Q: What does r2SCAN give for intermetallic Ca4GaAl3 (space group Pmm2)?
A: The V/N is 27.1 Å³ per atom.

Task: estimate the r2SCAN+U result for Sr2Ni(BO3)2 (space group C2/m).
Answer: K/G 2.16, longitudinal speed of sound 6.26 km/s, transverse wave speed c_T 3.35 km/s, average elastic wave velocity v_m 3.74 km/s, Debye temperature (Θ_D) 497 K and κ_min 1.4 W/(m K)

Task: estimate the r2SCAN result for lanthanum scandium germanide (La5Sc4Ge4) (space group I4/m).
Answer: DOS at the Fermi level 0.75 per eV per atom

Q: What does HSE06 give for bismuth iridium oxide (Bi3IrO7) (space group P-1)?
A: The minimum electron effective mass m*_e,min over all directions is 0.17 m0, the largest principal electron effective mass is 17 m0, the electron DOS effective mass is 1.4 m0, the 300 K effective density of conduction-band states N_C is 4.2e+19 cm⁻³, the valence-band hole effective mass is 0.80 m0 and the hole effective mass along the lightest direction is 0.43 m0.

Task: estimate the r2SCAN+rVV10 result for BaS3Te (space group Pna21).
Answer: average Bader volume per Ba atom 27.4 Å^3, average Bader volume per Te atom 21.5 Å^3 and average Bader volume per S atom 31.2 Å^3

Q: What does r2SCAN give for BaPt3Al5 (space group Cmcm)?
A: The C11 is 177 GPa, the C12 is 72.5 GPa, the C13 is 80.3 GPa, the C22 is 220 GPa, the C23 is 66.6 GPa and the C33 is 154 GPa.

Q: What does r2SCAN give for intermetallic SrMg5 (space group P6/mmm)?
A: The bulk modulus K is 31 GPa.

Q: What does r2SCAN give for Cm2O2(CN2) (space group P-3m1)?
A: The electron occupation of the 2p subshell per oxygen atom is 4.8, the occupied O 2p band center relative to the valence band maximum is -2.71 eV, the electron occupation of the 2p subshell per nitrogen atom is 3.9 and the occupied N 2p band center relative to the valence band maximum is -3.37 eV.

Q: What does r2SCAN+rVV10 give for barium strontium tin chloride (BaSr2SnCl8) (space group Pmmm)?
A: The electron occupation of the 5p subshell per barium atom is 6.0, the occupied Ba 5p band center relative to the valence band maximum is -11.04 eV, the electron occupation of the 5s subshell per tin atom is 2.0, the occupied Sn 5s band center relative to the valence band maximum is -4.24 eV, the electron occupation of the 5p subshell per tin atom is 1.2 and the electron occupation of the 3p subshell per chlorine atom is 5.7.

Task: estimate the r2SCAN result for Sc3O3Se (space group R-3).
Answer: average Bader volume per Sc atom 11.6 Å^3, average Bader volume per O atom 13.7 Å^3 and average Bader volume per Se atom 28.7 Å^3

Q: What does r2SCAN give for strontium copper zinc oxide (Sr9Cu2Zn4O14) (space group C2/m)?
A: The electron DOS effective mass is 0.67 m0, the 300 K effective density of conduction-band states N_C is 1.4e+19 cm⁻³, the splitting between the lowest and second-lowest conduction bands is 0.63 eV, the valence-band hole effective mass is 14 m0, the valence band DOS mass is 9.2 m0 and the VB effective density of states at room temperature is 7e+20 cm⁻³.

Task: estimate the r2SCAN result for titanium chromium arsenide (TiCrAs) (space group P-62m).
Answer: bulk modulus K 118 GPa

Task: estimate the r2SCAN+rVV10 result for Al2SbTe4 (space group P4/nnc).
Answer: calculated bandgap energy 1.62 eV

Q: What does r2SCAN give for Ag6GeO8Se (space group I41/amd)?
A: The electron occupation of the 4d subshell per silver atom is 9.8, the occupied Ag 4d band center relative to the Fermi level is -2.94 eV, the electron occupation of the 4s subshell per germanium atom is 0.5, the occupied Ge 4s band center relative to the Fermi level is -8.36 eV, the electron occupation of the 4p subshell per germanium atom is 1.0 and the occupied Ge 4p band center relative to the Fermi level is -5.54 eV.

Q: What does r2SCAN give for intermetallic Y2Pt9Zn (space group P4/mmm)?
A: The reflectance (λ = 450 nm) is 66 %, the reflectance (λ = 550 nm) is 59 %, the reflectance (λ = 633 nm) is 52 % and the reflectance (λ = 650 nm) is 51 %.

Q: What does r2SCAN give for MgNiRh4Ga2 (space group P4/mmm)?
A: The 400–700 nm absorption cross section per volume of a sphere in water in the small-particle limit is 15 μm²/μm³ and the 700–1350 nm absorption cross section per volume of a sphere in water in the small-particle limit is 4.1 μm²/μm³.

Q: What does r2SCAN give for B2Ge2O5 (space group P1)?
A: The electron occupation of the 2p subshell per oxygen atom is 4.9 and the occupied O 2p band center relative to the valence band maximum is -4.49 eV.

Task: estimate the r2SCAN result for intermetallic Sr4IrZn3 (space group Pmm2).
Answer: C44 21.4 GPa, C55 16.2 GPa and C66 15.9 GPa

Q: What does r2SCAN+rVV10 shifted to the HSE06 gap give for Ba3OSi (space group Imma)?
A: The RI (long-wavelength limit) is 3.91, the ε_∞ is 15.3, the refractive index n (λ = 589 nm) is 3.33, the zero-frequency electronic birefringence Δn(0) is 0.249, the birefringence (λ = 589 nm) is 0.783 and the threshold energy for direct absorption of 1 per micrometer is 0.44 eV.

Q: What does r2SCAN give for lanthanum silver tungsten oxide (LaAgW2O8) (space group P-1)?
A: The shear modulus μ is 36.2 GPa, the modulus of elasticity is 94.3 GPa, the lateral contraction ratio ν is 0.30, the D_calc is 7.44 g/cm3, the bulk modulus of elasticity is 62.2 GPa and the A^U is 2.7.

Task: estimate the r2SCAN result for intermetallic FeNiPt6 (space group P4/mmm).
Answer: unscreened Drude plasma energy 5.76 eV, plasmonic FOM (−Re ε/Im ε) at 633 nm 0.43, solar absorptance α_s (opaque) 27 %, T_vis of a 10 nm film 13 %, spectral width of the indefinite-permittivity range 0.00 eV and average interband contribution to Im(ε) in the 800–2500 nm range 65

Q: What does r2SCAN give for potassium copper americium sulfide (KCuAm2S4) (space group Cmcm)?
A: The bare plasma frequency ω_pl is 1.35 eV, the rms electron group velocity at E_F is 1.70 ×10⁵ m/s, the ρ_0λ product is 49.9 ×10⁻¹⁶ Ω m², the ħω_p,min is 0.91 eV, the maximum plasma frequency is 1.83 eV and the product of resistivity and electron mean free path along the most favourable axis is 30.8 ×10⁻¹⁶ Ω m².

Q: What does r2SCAN give for vanadium chromium germanide (V5Cr5Ge6) (space group Cm)?
A: The average QTAIM charge of V is 0.76 e, the average QTAIM charge of Cr is 0.57 e and the average QTAIM charge of Ge is -1.11 e.

Q: What does r2SCAN give for lanthanum ruthenium silicide (LaRu3Si2) (space group P6/mmm)?
A: The 400–700 nm absorption cross section per volume of a sphere in water in the small-particle limit is 12 μm²/μm³ and the 700–1350 nm absorption cross section per volume of a sphere in water in the small-particle limit is 5.2 μm²/μm³.